{"formula": "Cu₂SO₄ (cuprous sulfate)", "sg": "Fddd", "xc": "r²SCAN and r²SCAN+rVV10", "ωLO,max [cm⁻¹]": 1184}
{"formula": "Ca6TiO8", "sg": "Fm-3m", "xc": "r²SCAN", "ωLO,max [cm⁻¹]": 614}
{"formula": "Sr3Co2O4Cl2", "sg": "I4/mmm", "xc": "r²SCAN+U and HSE06", "ωLO,max [cm⁻¹]": 593}
{"formula": "CuC₂NH₂Br", "sg": "P1̄", "xc": "r²SCAN and r²SCAN+rVV10", "ωLO,max [cm⁻¹]": 3177}
{"formula": "C₈H₈Br₂CoN₂S₂", "sg": "C2/c", "xc": "r²SCAN+rVV10 and HSE06", "ωLO,max [cm⁻¹]": 3479}
{"formula": "Pb₂AuI₇", "sg": "P1̄", "xc": "r²SCAN and r²SCAN+rVV10", "ωLO,max [cm⁻¹]": 186}
{"formula": "Ba(BF₄)₂ (barium tetrafluoroborate)", "sg": "C2/m", "xc": "r²SCAN", "ωLO,max [cm⁻¹]": 1215}
{"formula": "CaGaAlSe₄", "sg": "P4/nbm", "xc": "r²SCAN and r²SCAN+rVV10", "ωLO,max [cm⁻¹]": 421}